formula	symmetry	system	method	remark	result
extra O atom at an interstitial site near the amorphous SiO$_2$/amorphous InGaZnO$_4$ interface	-	4.7 Å into the amorphous InGaZnO4 from interface 1, bonded to 1 Ga + 1 In + 1 O at charge +2, bonded to 2 Ga + 2 In at charge -2	HSE	one site in one model; its depth differs with its charge	net spin magnetic moment in charge state +2 0.00 μB; nearest-neighbour distance of the O atom (O–O), q = +2 1.419 Å; IAO atomic charge of O for the defect in charge state +2 -0.42 e
amorphous In-Ga oxide (In:Ga = 1:5)	-	In atom (bonded to 5 O; 3.87 Å from the defect) at an O vacancy holding two H (charge +2; as one H on metal and a hydroxyl; the missing O was bonded to 3 Ga; nearest metals Ga at 1.9 Å, Ga at 2.2 Å, Ga at 2.3 Å, In at 3.5 Å and Ga at 3.7 Å)	r²SCAN	not checked against measurements; a learned potential made the glass; without the cell's charged background, about 0.2 eV higher per unit of positive charge; with the core hole its sign may differ	In 1s binding energy shift in the initial-state approximation, relative to the In mean in the pristine film 0.28 eV; defect-induced initial-state shift in the In 1s binding energy of the same atom 0.11 eV
third transition state in the aqueous oxidation of the Si-H bond of SiH(NH2)2-H (a cluster model of hydrogen-rich nitride or polysilazane) by HO2⁻	-	3 further explicit waters, etchant at 1 mol/L, multistep oxidation; at this point: Si-O forms and 2 H transfers	B3LYP-D4/C-PCM	-	r(Si–H_leaving) 1.497 Å; magnitude of the imaginary frequency ν‡ 84 1/cm; length of the partially formed Si-O bond 2.672 Å; angle θ between the incipient bond and the bond to the leaving group (LG) 75 deg
θ_O = 0.5 ML on Mo(110), threefold hollow sites, (2×1)	-	band of the torsion of CH3 bonded to N (one mode per cell) at the reacting site after the step SiMe3(NMe2) → SiMe3* + NMe2*, 1.1 nm² cell	r²SCAN+rVV10	such values missed their lab check in r2SCAN+rVV10; the product may have lower forms	harmonic vibrational frequency 325 1/cm; harmonic frequency with H replaced by D 289 1/cm
bare Al(111)	-	C atom (in C12H10Co2O6; bonded to 2 C and 2 Co) of reacted dicobalt hexacarbonyl tert-butylacetylene (rearranged), coverage 0.91 per nm²	r²SCAN on r²SCAN+rVV10 geometries	other products may be lower	ground-state q$_{Bader}$(C) -0.19 e
niobium(IV) carbide (NbC)	Fm-3m	cadmium diffusion by exchange with a vacancy, on Nb's site, paired with a vacancy of Nb	optB86b-vdW on r²SCAN geometries	not checked against measurements; an upper bound; activation energies built on it missed their lab check	E$_m$ (3D) 3.55 eV; maximum saddle-point energy of the dopant-moving jumps, with the lowest dopant–vacancy pair as zero 1.15 eV
Be and Si co-doped wurtzite GaN (4.17% and 4.17% of cation sites, respectively)	-	stress-free, one quasi-random Ga44Be2Si2N48 cell	r²SCAN+rVV10	-	crystallographic density 5.970 g/cm³; ω$_{eff}$,⊥ of the polar phonons (⊥ c) 562 1/cm; effective polar-mode frequency along the c-axis 539 1/cm
titanium in place of an nickel atom in amorphous Ni$_{50}$Ta$_{50}$	-	mean over sites	r²SCAN	not checked against measurements; a learned potential made the glass; only 2 sites gave a value	E$_{sub}$ (vs. bulk Ti and bulk Ni) 0.53 eV
the aqueous cleavage of the Si-O bond of SiF3-OSiH3 (a cluster model of SiO2) by HF	-	no further explicit waters, etchant at 1 mol/L, associative path	ωB97M-V/C-PCM//B3LYP-D4	this method missed its lab check; the change with temperature is unreliable	decadic logarithm of the Eyring–Polanyi rate per bond in s⁻¹ at 80 °C with etchant at 1 mol dm⁻³ -3.7
pristine TiN(100)	-	ordered monolayer of the amine C10H6F17N (R-NH2 → RNH2*, R = 1H,1H,2H,2H-perfluorodecyl), 2.8 molecules per nm², 1 per cell	r²SCAN+rVV10 on rev-vdW-DF2 geometries	this kind of calculation missed its lab check; such changes were mostly too negative	ΔΦ -0.47 eV
SiMe3Cl adsorbed on AlN(0001), with three F for every four top Al atoms	-	coverage 1.00 per nm², reacted: split into SiC3H9 (on F) and Cl (on Al), 1 Si-Cl bond opened	r²SCAN+rVV10	not checked against measurements; the slab has an unscreened polarization field; other products may be lower	adsorption energy of the reacted state relative to the gas-phase molecule (negative if exothermic) -2.11 eV
β-gallia	C2/m	$\mathrm{C_{O}}$-$\mathrm{Li_{Ga}}$ associate, charge +2, at a 6-fold site of Ga, 3-fold site of O and a 4-fold site of O, C1 symmetry, atom: the defect's C, with 2 O, 1 Ga and 1 Li as neighbours	r²SCAN	the structure may be metastable in r2SCAN	on-site force constant along the stiffest axis (all other atoms fixed) 56.2 eV/Å²; on-site IFC (intermediate axis, other atoms fixed) 47.4 eV/Å²; minimum principal value of the onsite force-constant tensor Φ$_{ii}$ (all other atoms clamped) 11.1 eV/Å²
diamond(100)-(2×1), with one H on each dimer atom, after replacing 11.9 H per nm² by Br	-	1.01 nm² cell	r²SCAN+rVV10	a rebuilt layer, which a real surface needn't reach	mean net atomic charge (Bader) before modification, surface C that gains 1 added Br neighbours 0.00 e; ⟨q$_{Bader}$⟩ after modification, surface C coordinated by 1 added Br -0.03 e; mean d(C–C) of intact back bonds, pre-modification, surface C receiving 1 added Br 1.519 Å; average length of the unbroken C–C back bonds after surface modification, for surface C atoms with 1 added Br attached 1.545 Å
rock-salt ZrN	Fm-3m	Sn migration by the vacancy mechanism, path: the lowest for long-range travel, on Zr's site, paired with a vacancy of Zr	r²SCAN	a rival form or path lies close; not checked against measurements	lowest principal value of the elastic dipole difference, saddle point minus orientation-averaged ground state (positive = expansive) 10.1 eV; middle eigenvalue of ΔP = P$_{saddle}$ − ⟨P$_{ground}$ state⟩, with ⟨ ⟩ the average over orientations (positive for lattice expansion) 15.5 eV; highest principal value of the activation elastic dipole tensor (saddle point minus orientation-averaged ground state, positive for expansion) 30.1 eV
CH$_3$OH* dissociation into CH$_3$* and OH* on Ru(10-15) with 5.9 preadsorbed C$_2$H$_5$ per nm²	-	1.35 nm² cell	rev-vdW-DF2	this method missed its lab check on clean surfaces' barriers; the layer has a lower arrangement that the search missed; the search may have missed a lower arrangement of the layer; the clean surface was searched harder than the layer	ΔE$_{TS}$ relative to the clean surface (gas-phase reference for both) 0.85 eV
NiCp2 adsorbed on Al-terminated Ni2Al3(10-11)	-	-	RPBE//rev-vdW-DF2	the same calculation in rev-vdW-DF2 missed its lab check	E$_{ads}$ (negative if bound) -0.85 eV; formation energy, ΔE$_{form}$, using solid Ni, CH$_4$ gas and H$_2$ gas as references 13.11 eV